Computed values

At the ωB97M-V//ωB97X-D3(BJ) level, the gas-phase dissociation NbCl5(OMe2)⁺ → NbCl5 + Me2O⁺ (remark: not checked against measurements) shows a dissociation energy at 0 K of 0.97 eV.
According to DFT (r2SCAN), Sb_i in rutile SnO2 (lowest-energy structure on the migration pathway) (remark: not checked against measurements) has a lowest principal value of the elastic dipole (positive if it expands the crystal) (charge +3, Fermi level at the valence band top) of 25.6 eV, a middle principal value of the elastic dipole (positive if it expands the crystal) (charge +3, Fermi level at the valence band top) of 33.4 eV and a highest principal value of the elastic dipole (positive if it expands the crystal) (charge +3, Fermi level at the valence band top) of 35.0 eV.
According to r2SCAN ΔSCF on r2SCAN+rVV10 geometries, a surface Al atom (bonded to 3 N, and to O of the adsorbate; 1.8 Å below the adsorbate-free surface's top heavy atom; Al-N 1.88 to 1.89 Å, Al-adsorbate O 1.77 Å) beside intact adsorbed acetylacetone (enol) on partially F-terminated AlN(0001) (three F to every four top Al atoms) (areal coverage of 1.00 per square nanometer) (remark: its lab check passed, but had no case like this; the slab has an unscreened polarization field; the slab's own field lowers the top's lines by roughly 0.55 eV against the substrate's; its calibration, in a metal, may not carry over; a bond of the surface opens) has a core-level Al 2p3/2 binding energy (from the vacuum level of the adsorbate-free surface, calibrated to one measured line) of 80.04 eV.
At the r2SCAN on HSE06 geometries level, a Sn_Si-Cu_i pair in low quartz (SiO2) (charge 0, spin 1/2, about C1 symmetry, nucleus: Si with 4 O at 1.59 to 1.62 Å, 3.21 Å from the atom with the most spin) (remark: this charge is never the stable one; the isotropic part lacks core polarization) shows an isotropic ²⁹Si hyperfine coupling a of -3.67 MHz and an axial ²⁹Si hyperfine coupling b (A∥ = a + 2b) of -1.22 MHz.